Calculated properties

[DFT-PBEsol] RuCu₃Al₅ in I-4m2, ε = +2.4% along [100], all other strain components zero: density of electronic states g(E) within roughly 0.2 eV on either side of the Fermi level = 0.486 states/eV per atom, energy difference ΔE with respect to the unstrained lattice = 4.703 meV/atom, uniaxial stress σ (positive in tension) = 4.167 GPa
[DFT-PBEsol] Fe₂AuNi₄ in Imm2: density of electronic states g(E) within roughly 0.2 eV on either side of the Fermi level = 1.068 states/eV per atom, spin polarization near the Fermi level = -68.60 %, maximum spin magnetic moment on a single atom = 2.707 Bohr magnetons